{"compound": "TiHfCd2O6", "space_group": "R3", "method": "PBEsol", "highest Γ-point phonon frequency of the simulation cell [cm⁻¹]": 667.9, "median of the optical transition energies [eV]": 6.773, "mixing energy relative to CdHfO3 and CdTiO3 in the R-3 structure [meV per atom]": 5.660}
{"compound": "Ag2CuAu3I8", "space_group": "C2", "method": "SevenNet-l3i5 (machine-learned potential)", "highest Γ-point phonon frequency of the simulation cell [cm⁻¹]": 151.1, "mixing energy relative to AgCu2I4 and AgAu2I4 in the I-4 structure [meV per atom]": 0.001}
{"compound": "Zr2TiSiO8", "space_group": "Pm", "method": "SevenNet-0 (machine-learned potential)", "highest Γ-point phonon frequency of the simulation cell [cm⁻¹]": 841.6}
{"compound": "YLa3Po4", "space_group": "Pm-3m", "method": "PET-MAD-S 1.6 (machine-learned potential)", "highest Γ-point phonon frequency of the simulation cell [cm⁻¹]": 125.5}
{"compound": "As4S3O", "space_group": "P1", "method": "HSE06+D3(BJ)", "highest Γ-point phonon frequency of the simulation cell [cm⁻¹]": 564.1}
{"compound": "Ir6Y2B", "space_group": "Fm-3m", "method": "HSE06", "highest Γ-point phonon frequency of the simulation cell [cm⁻¹]": 617.2, "Poisson's ratio (Hill)": 0.265, "polycrystalline P-wave velocity [km/s]": 5.138, "transverse sound velocity vt of the polycrystalline aggregate [km/s]": 2.907, "elastic Debye temperature θD [K]": 389.2}
{"compound": "ZnMn4MgSe6", "space_group": "Amm2", "method": "SevenNet-0 (machine-learned potential)", "highest Γ-point phonon frequency of the simulation cell [cm⁻¹]": 255.4}
{"compound": "Mg2Pb2As2O8ClF", "space_group": "C2", "method": "SevenNet-l3i5 (machine-learned potential)", "highest Γ-point phonon frequency of the simulation cell [cm⁻¹]": 775.6}
{"compound": "GaBAl3N5", "space_group": "Cm", "method": "PET-OMat-S (machine-learned potential)", "highest Γ-point phonon frequency of the simulation cell [cm⁻¹]": 914.0}
{"compound": "MoK2OF5", "space_group": "I4mm", "method": "PET-OMat-S (machine-learned potential)", "highest Γ-point phonon frequency of the simulation cell [cm⁻¹]": 851.6}
{"compound": "Zn2Hg2S2TeSe", "space_group": "Cm", "method": "PET-MAD-S 1.6+D3(BJ) (machine-learned potential)", "highest Γ-point phonon frequency of the simulation cell [cm⁻¹]": 274.8, "mixing energy relative to HgZnSSe and HgZnSTe in the Cm structure [meV per atom]": 4.083}
{"compound": "La4Po3Te", "space_group": "Pm-3m", "method": "PET-MAD-S 1.6 (machine-learned potential)", "highest Γ-point phonon frequency of the simulation cell [cm⁻¹]": 126.0, "mixing energy relative to LaPo and LaTe in the Fm-3m structure [meV per atom]": 12.37}
{"compound": "SnAl2LaSi", "space_group": "Cmcm", "method": "PET-OMat-S (machine-learned potential)", "highest Γ-point phonon frequency of the simulation cell [cm⁻¹]": 336.7}
{"compound": "SnCu8Ge", "space_group": "P422", "method": "PET-OMAD-S (machine-learned potential)", "highest Γ-point phonon frequency of the simulation cell [cm⁻¹]": 274.1}
{"compound": "NiIn3AuAg", "space_group": "I4/mmm", "method": "PET-OMat-S (machine-learned potential)", "highest Γ-point phonon frequency of the simulation cell [cm⁻¹]": 182.3}
{"compound": "SnCaSeS", "space_group": "I-4m2", "method": "PET-MAD-S 1.6+D3(BJ) (machine-learned potential)", "highest Γ-point phonon frequency of the simulation cell [cm⁻¹]": 230.9, "mixing energy relative to CaSnS2 and CaSnSe2 in the P4/mmm structure [meV per atom]": 6.899}
{"compound": "Ga4Fe4N", "space_group": "I4/mmm", "method": "SevenNet-0 (machine-learned potential)", "highest Γ-point phonon frequency of the simulation cell [cm⁻¹]": 602.5}
{"compound": "Cu4PbBaO4", "space_group": "I-4m2", "method": "MACE-MPA-0 (machine-learned potential)", "highest Γ-point phonon frequency of the simulation cell [cm⁻¹]": 568.8}
{"compound": "BeHg3Te2S2", "space_group": "Cmm2", "method": "r2SCAN", "highest Γ-point phonon frequency of the simulation cell [cm⁻¹]": 545.8}
{"compound": "SrAsO3", "space_group": "C2/m", "method": "SevenNet-l3i5 (machine-learned potential)", "highest Γ-point phonon frequency of the simulation cell [cm⁻¹]": 616.1}
{"compound": "Al2Sc3As3Se3", "space_group": "Pmm2", "method": "PET-OMat-S (machine-learned potential)", "highest Γ-point phonon frequency of the simulation cell [cm⁻¹]": 335.1, "mixing energy relative to Al5As3Se3 and Sc5As3Se3 in the Pmm2 structure [meV per atom]": 12.99}
{"compound": "La4RuCuAu2", "space_group": "Pmm2", "method": "PET-OMAD-S (machine-learned potential)", "highest Γ-point phonon frequency of the simulation cell [cm⁻¹]": 142.8, "mixing energy relative to La4RuCu3 and La4RuAu3 in the Pmm2 structure [meV per atom]": 8.788}
{"compound": "Pb5STe3Se", "space_group": "Imm2", "method": "SevenNet-l3i5 (machine-learned potential)", "highest Γ-point phonon frequency of the simulation cell [cm⁻¹]": 162.1}
{"compound": "NaAg2Tl3S6", "space_group": "C2/m", "method": "HSE06", "highest Γ-point phonon frequency of the simulation cell [cm⁻¹]": 263.6}